Calculated properties

monoclinic hafnium oxide (P21/c), (Lu(Hf) + F(O)) complex, charge -1, spin 1/2, on the O site with 3 Hf at a mean 2.08 Å, about C1 symmetry, nucleus: Hf with 7 O at 2.07 to 2.25 Å, 3.2 Å from the atom with the most spin | DD-PBE0 on HSE06 geometries (remark: hardly checked against measurements for such a metal; the orbital term is left out, and may be large; the isotropic part lacks core polarization) | isotropic hyperfine coupling constant of ¹⁷⁷Hf -17.7 MHz | axial part (A∥ − A_iso)/2 of the ¹⁷⁷Hf hyperfine tensor 6.07 MHz